When HCOOH on Ru(10-15) with 2.4 Me-amd nm⁻² preadsorbed (1.69 nm² cell, Me-amd: N,N'-dimethylacetamidinate) is calculated with r2SCAN+rVV10//rev-vdW-DF2 (remark: the same calculation in rev-vdW-DF2 missed its lab check on clean surfaces), the adsorption energy (negative values indicate binding) is -0.92 eV.